## monoclinic HfO2 (P21/c), interstitial H, net spin 0 μB at charge +1 and 1 μB at charge 0, in a metastable form at charge 0
r²SCAN + one-dimensional multiphonon theory with HSE06 coupling results
remark: one charge is never the lowest (negative U); one charge would lose its carrier to a band; from an extrapolated curve; near or past the s-wave limit, so it only shows fast capture; such values missed their lab check badly, and real capture can be far faster
direct multiphonon electron capture cross-section at 300 K, charge state +1: 2.2e-15 cm²

## 4H-silicon carbide, Cd replacing Si (Cd_Si), Si(h) site, total magnetization 3 μ_B (q = +1) and 2 μ_B (q = 0)
r²SCAN + one-dimensional multiphonon theory with HSE06 coupling results
remark: other routes probably dominate; depends on where the coupling is taken; such values missed their lab check badly, and real capture can be far faster
σp (direct multiphonon, 300 K, q = 0): 1.5e-17 cm²

## β-gallium oxide (C2/m, #12), interstitial N (N_i), spin state with total moment 1 μB for defect charge +4 and 0 μB for defect charge +3
r²SCAN + one-dimensional multiphonon theory with HSE06 coupling results
remark: the same atoms are lower as another defect; one charge would lose its carrier to a band; from an extrapolated curve; other routes probably dominate; such values missed their lab check badly, and real capture can be far faster
direct multiphonon electron capture cross-section at 300 K, charge state +4: 9.2e-18 cm²

## beta-Si3N4 (P63/m), Hf on Si's site, net spin 0 μB at charge 0 and 1 μB at charge -1
HISS + one-dimensional multiphonon theory with HSE06 coupling results
remark: near or past the s-wave limit, so it only shows fast capture; such values missed their lab check badly, and real capture can be far faster
direct multiphonon electron capture cross-section at 300 K, charge state 0: 1.7e-14 cm²

## gallium nitride (GaN), Sb replacing Ga (Sb_Ga), spin state with total moment 0 μB for defect charge +2 and 1 μB for defect charge +1
HISS + one-dimensional multiphonon theory with HSE06 coupling results
remark: from an extrapolated curve; near or past the s-wave limit, so it only shows fast capture; such values missed their lab check badly, and real capture can be far faster
direct multiphonon electron capture cross-section at 300 K, charge state +2: 1.3e-11 cm²

## IGZO (InGaZnO4) (P2/m, #10), Sn replacing Ga adjacent to interstitial H (Sn_Ga–H_i), cation-ordered structure, total magnetic moment 1 μB for q = +1 and 0 μB for q = 0, metastable configuration at q = +1
HSE06 + one-dimensional multiphonon theory results
remark: one charge is never the lowest (negative U); the pair isn't bound at some charges; one vibration describes it poorly; near or past the s-wave limit, so it only shows fast capture; such values missed their lab check badly, and real capture can be far faster
direct multiphonon electron capture cross-section at 300 K, charge state +1: 1e-12 cm²
direct multiphonon electron capture cross-section at 150 K, charge state +1: 2.2e-12 cm²
direct multiphonon electron capture cross-section at 450 K, charge state +1: 6e-13 cm²
Cn (300 K, direct multiphonon capture, defect charge q = +1 before capture): 2.3e-05 cm³/s
thermal activation energy of σn near 300 K, electron capture at q = +1: -0.03 eV

## diamond cubic Si (Fd-3m), interstitial C next to interstitial H, net spin 1 μB at charge 0 and 0 μB at charge -1
HSE06 + one-dimensional multiphonon theory results
remark: such values missed their lab check badly, and real capture can be far faster
direct multiphonon electron capture cross-section at 300 K, charge state 0: 1.7e-14 cm²
direct multiphonon electron capture cross-section at 150 K, charge state 0: 1.7e-14 cm²
direct multiphonon electron capture cross-section at 450 K, charge state 0: 1.5e-14 cm²
Cn (300 K, direct multiphonon capture, defect charge q = 0 before capture): 3.6e-07 cm³/s
thermal activation energy of σn near 300 K, electron capture at q = 0: -0.01 eV

## α-quartz silica, C replacing O adjacent to interstitial H (C_O–H_i), spin state with total moment 1 μB for defect charge 0 and 0 μB for defect charge -1
DD-r²SCAN + one-dimensional multiphonon theory with HSE06 coupling results
remark: depends on where the coupling is taken; such values missed their lab check badly, and real capture can be far faster
direct multiphonon electron capture cross-section at 300 K, charge state 0: 1.6e-23 cm²

## alpha-alumina (R-3c, #167), Se replacing O (Se_O), μ_tot(q = +3) = 1 μB, μ_tot(q = +2) = 0 μB, q = +3 in a metastable atomic configuration
HSE06 + one-dimensional multiphonon theory results
remark: one charge is never the lowest (negative U); the repulsion is overstated; such values missed their lab check badly, and real capture can be far faster
σp (direct multiphonon, 300 K, q = +2): 8.8e-20 cm²
σp (direct multiphonon, 150 K, q = +2): 2.5e-21 cm²
σp (direct multiphonon, 450 K, q = +2): 4.3e-19 cm²
direct multiphonon rate coefficient for hole capture at T = 300 K into the defect with initial charge q = +2: 7e-13 cm³/s
activation energy of the hole capture cross section near 300 K for charge state +2: 0.11 eV